Calculated properties

When wurtzite GaN doped with 8.33% In on the cation sites (stress-free, Ga44In4N48 SQS supercell, one configuration, monodomain) is calculated with hybrid DFT (HSE06) (remark: not checked against measurements), the elastic stiffness C11 is 351 GPa, the elastic stiffness C12 is 131 GPa, the elastic stiffness C13 is 98 GPa, the elastic stiffness C33 is 381 GPa and the elastic stiffness C44 is 95 GPa.

We ran harmonic transition-state theory on optB88-vdW//rev-vdW-DF2 on the reaction COOH* → CO2* + H* on Si-terminated tetragonal WSi2(112) (remark: the same calculation in rev-vdW-DF2 missed its lab check on barriers) and found that its base-10 logarithm of the forward reaction rate constant in s⁻¹ at 200 °C is 12.6, its base-10 logarithm of the forward reaction rate constant in s⁻¹ at 300 °C is 12.7, its base-10 logarithm of the forward reaction rate constant in s⁻¹ at 400 °C is 12.8 and its log10 of the reverse reaction rate per site in s⁻¹ at unit coverages and 300 °C is 4.1.

When TiO2:Ca (rutile, 1 Ca_Ti + 1 V_O in 16 f.u.) (lowest arrangement found, stress-free, space group Fmm2, the ideal rutile cell's axes a ≤ b) is calculated with PBEsol on r2SCAN+rVV10 geometries (remark: not checked against measurements; the rutile cell can't hold a distortion that may lower it), the mean Z*aa(O) is -2.83 e, the mean O BEC along b is -2.83 e and the average dynamical effective charge of oxygen in the c direction is -3.48 e.

We ran HSE06 on r2SCAN geometries on an O atom (bonded to 1 In and 2 Ga; 3.51 Å from the defect) at interstitial H (charge -1; as a hydroxyl; nearest metals Ga at 2.5 Å, In at 2.6 Å, Ga at 2.7 Å, Ga at 3.0 Å and Ga at 3.1 Å) in amorphous InGaO_x (In/Ga = 1/5) (remark: such values missed their lab check; a learned potential made the glass; metals trap two of the electrons, and in HSE06 such forms are almost never as stable as charge +1) and found that its C_Q(¹⁷O) is 4.88 MHz.

When an O atom (bonded to 2 In and 2 Ga; 3.33 Å from the defect) at interstitial H (charge -1; as a hydroxyl; nearest metals Ga at 2.4 Å, Zn at 2.6 Å, Zn at 2.6 Å, In at 2.8 Å and Ga at 2.9 Å) in amorphous In-Ga-Zn oxide (In:Ga:Zn = 2:2:1) is calculated with HSE06 on r2SCAN geometries (remark: such values missed their lab check; a learned potential made the glass; it may ionize in a larger cell; metals trap two of the electrons, and in HSE06 such forms are almost never as stable as charge +1), the C_Q(¹⁷O) is -2.33 MHz.

We ran PBE0-D3(BJ) on the gas-phase reaction [Sr(acac)2]2 → 2 Sr(acac)2 (acac: acetylacetonato) (remark: not checked against measurements) and found that its dissociation enthalpy at 298 K is 168.0 kJ/mol and its reaction entropy ΔSr (298 K, 1 bar) is 183 J/(mol K).

When Cl substituting for Al in Al3Nb in No. 139 (D0_22-ordered, aluminum site at Wyckoff 2b) is calculated with r2SCAN + defect scattering theory (remark: not checked against measurements; only the initial slope, as a whole at.% may add far less; may not be converged with the cell's size), the direction-averaged residual resistivity per atomic percent in the dilute limit is 114 μΩ cm per at.%, the Δρ0,a/c in the dilute limit is 114 μΩ cm per at.% and the specific residual resistivity along the c axis (dilute limit) is 114 μΩ cm per at.%.

When a Zn atom (bonded to 4 O; 3.68 Å from the defect) at interstitial H (charge -1; as a hydroxyl; nearest metals In at 2.4 Å, Zn at 2.5 Å, Zn at 2.6 Å, Zn at 2.8 Å and Zn at 2.9 Å) in amorphous InZnO_x (In/Zn = 1/3) is calculated with DFT (r2SCAN) (remark: such values missed their lab check; a learned potential made the glass; it may ionize in a larger cell; metals trap two of the electrons, and in HSE06 such forms are almost never as stable as charge +1; includes a lasting rearrangement of the glass), the C_Q (e²qQ/h) of ⁶⁷Zn is 15.4 MHz and the EFG asymmetry parameter η is 0.71.

When NH* on Ir(111) at a NH precoverage of 7.8 nm⁻² (periodic surface cell of 1.03 square nanometres) is calculated with optB88-vdW//rev-vdW-DF2 (remark: the same calculation in rev-vdW-DF2 missed its lab check on clean surfaces), the E_f (vs. NH3(g), H2(g)) is 1.12 eV and the change in E_ads with respect to the pristine surface (positive = less strongly bound) is 1.31 eV.

When CH3CHCH2 on Ru(10-11) is calculated with detailed balance with unit sticking on optB88-vdW//rev-vdW-DF2 (remark: the same calculation in rev-vdW-DF2 missed its lab check on binding energies), the desorption rate constant at 200 °C, log10(k/s⁻¹) is 1.3, the desorption rate constant at 300 °C, log10(k/s⁻¹) is 4.1 and the desorption rate constant at 400 °C, log10(k/s⁻¹) is 6.1.

We ran r2SCAN-D4//rev-vdW-DF2 on MoOF4(s) (chain-like P21/c structure with a 8-formula-unit primitive cell) (remark: the same calculation in rev-vdW-DF2 missed its lab check on differences between like compounds; melting and decomposition are ignored) and found that its log10 vapour pressure (Pa) at -75 °C is -3.8, its log10 vapour pressure (Pa) at -25 °C is -0.1, its log10 vapour pressure (Pa) at 25 °C is 2.4 and its equilibrium sublimation temperature at p = 1 Torr is 292 K.

We ran unimolecular rate theory on CCSD(T)//PBE0-D3(BJ) on gaseous Al(CH3CH(CH3)O)I2 (10 Pa in a N2 background of 100 Pa) (remark: the same calculation in ωB97M-V missed its lab check on main-group rates) and found that its common logarithm of the total one-step unimolecular decomposition rate constant, in s⁻¹, at 100 °C is -7.0, its common logarithm of the total one-step unimolecular decomposition rate constant, in s⁻¹, at 200 °C is -1.7, its common logarithm of the total one-step unimolecular decomposition rate constant, in s⁻¹, at 300 °C is 0.9, its common logarithm of the total one-step unimolecular decomposition rate constant, in s⁻¹, at 400 °C is 2.7 and its temperature needed for one-step unimolecular decomposition at a total rate of 0.01 s⁻¹ is 190 °C.

We ran rev-vdW-DF2 on SiCl2I2 adsorbed on Ru/Si-terminated CsCl-type RuSi(110) (remark: this method missed its lab check on binding energies; some starts fell apart, so it may be short-lived) and found that its harmonic free energy of adsorption at 10 Pa and 200 °C is 0.25 eV, its harmonic free energy of adsorption at 10 Pa and 300 °C is 0.51 eV and its harmonic free energy of adsorption at 10 Pa and 400 °C is 0.77 eV.

We ran r2SCAN+rVV10 on Lu-doped polar orthorhombic HfO2 (Pca2₁) with Lu on 12.5% of cation sites and charge-compensating vacancies on 3.12% of O sites (fully relaxed at zero stress, one Hf28Lu4O62 special quasirandom structure, uniform switching path that exchanges the polar and spacer layers) and found that its volume per cation at the transition state is 33.58 Å³ and its calculated band-gap energy (at the transition state) is 4.5 eV.

When the reaction HCl(g) → HCl(surface, split or whole) on (100)-(2×1) Si0.5Ge0.5 with a single H on each dimer atom, having adsorbed 1.6 HCl per nm² (in-plane supercell area: 1.23 nm2) is calculated with (RPA+rSE)@PBEsol//r2SCAN+rVV10 (remark: r2SCAN+rVV10 missed its lab check on metals; a rebuilt layer, which a real surface needn't reach; one random arrangement of the alloy), the average ΔE of reaction over the coverage range from zero to the present coverage is -1.01 eV.

When O on N's site in a stack of orthorhombic Hf0.5Zr0.5O2 between TiN(111) electrodes with 5.6 more O per nm² (depth in electrode 1.1 Å (from interface 1), coordination 6 Ti, sheet density 6.3×10¹³ cm⁻²) is calculated with LAK (remark: one site in one model; not checked against measurements), the formation energy at the metal gate Fermi level, chemical potentials from O2 and N2 molecules is -1.29 eV.

When N substituting for O in monoclinic O2Zr in No. 14 (minimum-energy configuration at every charge state) is calculated with DD-r2SCAN (remark: the supercell may bias an open shell's anisotropy; not checked against measurements), the lowest eigenvalue of the elastic dipole tensor in charge state +4, with the Fermi level at the VBM (positive for lattice expansion) is 1.8 eV, the intermediate principal value of the force dipole tensor (elastic dipole, positive for dilation of the crystal) in the +4 charge state, EF at the valence band top is 10.8 eV and the highest principal component of the elastic dipole tensor, P_max (charge state +4, Fermi level at the valence band maximum, positive for expansion of the host) is 17.5 eV.

When H2SO4-mediated Si–N bond cleavage in the Si(NHSiH3)2(OH)-NHSiH3 cluster model of SiN_x in water (3 extra explicit H2O, [preassociated etchant] = 1 M, associative mechanism) is calculated with LC-ωPBE-D3(BJ)/SMD//B3LYP-D4 (remark: this method missed its lab check; the change with temperature is unreliable; ωB97M-V's Si-N barriers are far below those from measured etch rates), the log10 of the Eyring rate constant per bond (s⁻¹) at 80 °C and 1 M preassociated etchant is 8.1 and the log10 of the Eyring rate constant per bond (s⁻¹) at 160 °C and 1 M preassociated etchant is 7.0.

When Co/Si-terminated CoSi(100) with adsorbed CH3CH(CH3)NC(CH3)NC(CH)CH3 is calculated with rev-vdW-DF2, the q_ads (Bader) is -1.53 e, the work function change upon adsorption at one adsorbate per 1.56 nm² is -0.91 eV and the maximum harmonic vibrational wavenumber of the adsorbate is 3047 cm^-1.

We ran r2SCAN+rVV10 on Cu6 cluster adsorbed on monolayer MoTe2 (most favorable stacked or standing-up configuration) and found that its r_min(Cu-Cu) within the cluster is 2.34 Å, its minimum distance to surface Te atoms is 2.58 Å, its Q_Bader of the cluster is 0.17 e, its cluster net spin magnetic moment from Hirshfeld analysis is 0.0 μB and its adhesion energy of the cluster to the support, without cluster relaxation energy (positive = attractive) is 3.69 eV.

We ran ωB97M-V//ωB97X-D3(BJ) on gaseous NH2 (name: amino radical) and found that its adiabatic ionisation energy is 11.11 eV.

We ran DFT (r2SCAN) on the Zr-C pair (Zr on Cu's site and interstitial C) in Cu in Fm-3m (108-site supercell, 4.10 Å apart, sharing 1 host neighbour, C beside 6 Cu) (remark: not checked against measurements) and found that its binding energy of the complex (positive if association is favoured) is -0.011 eV.

When polar orthorhombic (Pca21) Hf0.5Zr0.5O2 with Al on 6.25% of the cation sites, Ce on 3.12% of the cation sites and compensating vacancies on 1.56% of the O sites (stress-free, one quasi-random Zr15Hf14Al2CeO63 cell, uniform polarization reversal with the polar and spacer layers swapping roles) is calculated with r2SCAN+rVV10, the volume per cation at the transition state is 33.50 Å³ and the calculated band-gap energy (at the transition state) is 2.0 eV.

When Si substituting for P in B3 AlP (q = -1, defect density 1×10²⁰ cm⁻³, without phonon-carrier scattering) is calculated with r2SCAN + T-matrix and Boltzmann transport (remark: this method missed its lab check on dopants that give free carriers; the defect's scattering is probably a little low; the change in the bonds probably reaches beyond the atoms calculated), the phonon thermal conductivity at room temperature with defect-induced force-constant changes but no mass difference is 88.8 W/(m·K).